Q: What does GGA-PBE give for ordered NbNiGe0.5Si1.5 (space group Pm)?
A: The density is 6.607 g/cm³, the mean distance to the nearest neighbour is 2.432 Å, the lattice constant a is 5.991 Å, the lattice constant b is 2.922 Å, the lattice constant c is 6.608 Å and the β of the conventional cell is 91.13 °.

Task: estimate the GGA-PBEsol result for Al6Se7 (space group P21/m).
Answer: density 4.427 g/cm³, mean distance to the nearest neighbour 2.527 Å, lattice constant a 8.721 Å, lattice constant b 3.785 Å, lattice constant c 16.51 Å and β of the conventional cell 100.3 °